Computed values

When an O atom (bonded to 2 In, 1 Ga and 2 Zn at 1.97 to 2.62 Å) in amorphous In-Ga-Zn oxide (In:Ga:Zn = 3:2:1) (defect-free, quenched sample 6) is calculated with r2SCAN with semicore states (remark: such values missed their lab check; a learned potential made the glass), the ¹⁷O C_Q is 2.73 MHz. When a substitutional tin atom next to a substitutional oxygen atom in C in Fd-3m (charge +1, spin 1/2, about Cs symmetry, nucleus: C with 3 C at 1.49 to 1.51 Å, with the most spin) is calculated with PBEsol on HSE06 geometries, the isotropic ¹³C hyperfine coupling constant is 82.6 MHz, the ¹³C anisotropic hyperfine parameter b (A∥ = a + 2b) is 63.3 MHz and the atomic spin population (Voronoi partitioning) is 0.541 electrons. We ran rev-vdW-DF2 on the reaction N2H4* → 2 NH2* on Ir(111) precovered with 2.5 Me-amd per nm² (1.61 nm² cell, Me-amd: N,N'-dimethylacetamidinate) (remark: this method missed its lab check on clean surfaces' barriers) and found that its forward barrier Ea,fwd, referenced to the adsorbed reactant is 0.38 eV and its reverse Ea relative to isolated adsorbed products is 1.33 eV. We ran PBEsol on HSE06 geometries on tantalum on the hafnium site next to scandium on the hafnium site in hafnium zirconium oxide (HfZrO4) in Pc (polar orthorhombic phase, Hf and Zr in alternate (001) planes, charge +1, spin 1/2, about C1 symmetry, nucleus: Ta with 7 O at 1.92 to 2.24 Å, part of the defect, 4.35 Å from the atom with the most spin) and found that its atomic spin population (Voronoi partitioning) is 0.000 electrons. We ran r2SCAN on HSE06 geometries on interstitial oxygen next to zirconium on the hafnium site in monoclinic HfO2 (charge +1, spin 1/2, about C1 symmetry, nucleus: Hf with 8 O at 2.06 to 2.58 Å, 2.58 Å from the atom with the most spin) (remark: this charge is never the stable one) and found that its atomic spin population (Voronoi partitioning) is -0.004 electrons. When [Ce(C2H3O2)2(OH)(H2O)3] (solvent: water) (dodecahedral, doublet, ligand bound by 4 carboxyl O; ligand, in any protonation state: acetate) is calculated with B3LYP-D4/C-PCM with 12 explicit outer waters, the mean cerium–carboxyl oxygen bond length is 2.626 Å, the d_avg(Ce–OH) is 2.360 Å, the average Ce–O distance to the coordinated water molecules is 2.562 Å, the total number of HBs donated to the outer solvating waters is 7 and the H-bond count with outer waters (solute as acceptor) is 8. We ran r2SCAN on HSE06 geometries on platinum on the aluminum site in corundum (Al2O3) (charge 0, spin 1/2, about C1 symmetry, nucleus: O with 4 Al at 1.82 to 2.01 Å, 4.26 Å from the atom with the most spin) and found that its atomic spin population (Voronoi partitioning) is 0.008 electrons. When N on O's site next to Ti on Mg's site in MgO in Fm-3m (in its lowest form at each charge) is calculated with HSE06 hybrid DFT (remark: not checked against measurements), the defect relaxation volume in charge state -1 at EF = E_VBM is 8.1 Å^3 and the V_rel (q = -1, EF = CBM) is -2.2 Å^3. We ran HSE06 on r2SCAN geometries on a Zn atom (neighbours O at 1.85, 1.93 and 2.28 Å; H at 1.64 Å; nearest metal Zn at 2.63 Å; 1.64 Å from the defect) at an O vacancy holding one H (charge -1; as H on metal; the missing O was bonded to 1 In, 1 Ga and 2 Zn; nearest metals Zn at 1.8 Å, Zn at 1.9 Å, Ga at 2.1 Å, In at 2.4 Å and In at 3.4 Å) in amorphous In-Ga-Zn oxide (In:Ga:Zn = 2:3:1) (remark: such values missed their lab check; a learned potential made the glass; metals trap two of the electrons, and in HSE06 such forms are almost never as stable as charge +1) and found that its ⁶⁷Zn quadrupolar coupling constant C_Q is 38.0 MHz and its asymmetry parameter of the nuclear quadrupole interaction is 0.71. We ran HSE06 hybrid DFT on a substitutional tellurium atom next to a substitutional arsenic atom in diamond cubic Si in Fd-3m (global-minimum configuration found for each charge state) (remark: the pair may not be bound) and found that its ε(+2/+1) − E_VBM at ΔV/V = -1.5% (hydrostatic) is 0.032 eV, its ε(+2/+1) − E_VBM at ΔV/V = +1.5% (hydrostatic) is 0.074 eV and its ε(+2/+1) − E_VBM for the lowest-energy orientation under [110] uniaxial stress at +1% strain is 0.026 eV. We ran CCSD(T) with measured sublimation enthalpies and rev-vdW-DF2's formation energy of the solid on the reaction Al(C2H5)3(g) + NiCp(NO)(g) → NiAl(s) + 5 C2H4(g) + CO(g) + 1/2 N2(g) and found that its enthalpy of reaction at 298 K is -0.65 eV. We ran rev-vdW-DF2 on SiH4 on TaSi2(10-12) with Si termination and an Br precoverage of 7.9 per nm² (slab area 1.53 × 10⁻¹⁴ cm² per cell) (remark: this method missed its lab check on clean surfaces; the surface itself rearranges; it may split as it lands; the layer has a lower arrangement that the search missed; may include a further rebuilding of the surface) and found that its Ead (negative = bound) is -0.21 eV. When Co/Si-terminated CoSi(100) with one Co atom 4.3 Å below the surface replaced by Ir is calculated with rev-vdW-DF2 (remark: this method missed its lab check on pure metals; the clean slab may be magnetic), the E_sub (Ir from Ir(s), Co to FM Co(s)) is 0.31 eV. We ran HSE06 ΔSCF on a Si atom (bonded to 3 O at 1.62 to 1.65 Å and 1 Si at 2.58 Å; 1.3 Å from the defect's centre; 1.2 Å into the amorphous SiO2 from the interface) at an O vacancy (charge 0; 0.7 Å into the amorphous SiO2 from the interface) in a stack of SiO2/Si0.5Ge0.5(001) strained to Si (remark: atoms' shifts narrowly missed their lab check; one small model of the interface; the alloy is an ordered stand-in; the frozen core made Si's shifts 12% too large in test molecules) and found that its ΔEB(Si 2p) relative to the same atom in the defect-free system is -0.96 eV. We ran r2SCAN with half a core hole on an O atom (neighbours Ga at 1.84 Å (which has 4 O), In at 2.12 Å (5 O), In at 2.12 Å (5 O)) in amorphous InGaZnO4 of low density (4.75 g/cm³) (defect-free, quenched sample 5, 1 eV broadening, energy scale calibrated to ZnO's measured peak) (remark: such values missed their lab check; a learned potential made the glass) and found that its onset energy of the oxygen K-edge NEXAFS spectrum at the 0.25 Mb level is 531.93 eV, its O K-edge absorption centroid position in the 528–548 eV window is 538.58 eV and its photon energy hν of the single maximum in the O K-edge photoabsorption cross-section is 536.4 eV. When the first transition state (TS1) for HF2⁻ attack on Si(OH)2F-OSi(OH)3 (a cluster representing SiO2) leading to Si–O bond rupture in water (2 further explicit waters, etchant at 1 mol/L, associative path; at this point: Si-F forms) is calculated with ωB97M-V/SMD//B3LYP-D4, the Si–O(leaving group) Wiberg bond index is 0.70, the IAO net charge q(Si) of the central atom is 1.97 e, the partial charge on the leaving oxygen from intrinsic atomic orbital analysis is -1.03 e and the Si-F WBO (bond being formed) is 0.19.